Simulation summary

Within spin-polarized r²SCAN+rVV10 on geometries relaxed without spin, a shorted capacitor of polar (Pca21) ZrO2 (001) on Ti-ended TiN(111) and under Mo(110) (8 cation planes thick, rock-salt TiN and bcc Mo strained to fit the film, abrupt single-domain model, polarization counted from cubic fluorite, polarized toward the top interface) (remark: the same calculation in HSE06 missed its lab check) is found to have a conduction-band offset from the electrode Fermi level (P away from the interface) of 0.88 eV, an electron injection barrier at the electrode to which the polarization points of 1.52 eV, a hole injection barrier at the electrode from which the polarization points away of 3.54 eV and a hole barrier height for polarization directed toward the interface of 2.90 eV.
A Ga atom (bonded to 4 O; 3.53 Å from the defect) at an O vacancy with one H 2.7 Å away (charge -1; as H on metal; the missing O was bonded to 1 In and 2 Ga; the metals nearest to the vacant site are Ga at 0.8 Å, In at 2.3 Å, Ga at 2.8 Å, Ga at 3.2 Å and Ga at 3.5 Å) in amorphous oxide of In and Ga in the atomic ratio 1:2 was studied in r²SCAN (remark: not checked against measurements; a learned potential made the glass; metals trap two of the electrons, and in HSE06 such forms are almost never as stable as charge +1; without the cell's charged background, about 0.2 eV higher per unit of positive charge; with the core hole its sign may differ), where its Ga 1s binding energy shift in the initial-state approximation, relative to the Ga mean in the pristine film equals 0.35 eV and its change in the atom's initial-state Ga 1s binding energy on introducing the defect equals 0.18 eV.
Within HSE06 at r²SCAN's lattice, the O self-interstitial next to Hf-site Si (O_i–Si_Hf) in o-hafnium oxide (Pca21, orthorhombic) (charge -2, at a 3-fold site of O, C1 symmetry, local vibrational mode: the 2nd highest of 3 found about its light atoms, mostly of atoms other than the defect's Si and O) (remark: its lab check passed, but had no case like this; may lie within the host's longitudinal optical band) is found to have a harmonic frequency of 831 cm^-1.
a vacuum-separated ZrO2 (101) slab containing 6 cation planes and constructed from the tetragonal structure (space group P42/nmc) (indexed on a 3.6 × 3.6 × 5.2 Å cell, with 2 H2O taken up on each face, doped with 2 Y for Zr and 1 O vacancy per 45 Å² cell, dopants in the outermost cation layer) was studied in LDA on r²SCAN+rVV10 geometries (remark: not checked against measurements), where its solution energy relative to bixbyite Y2O3 and monoclinic ZrO2 equals -0.795 eV per Y.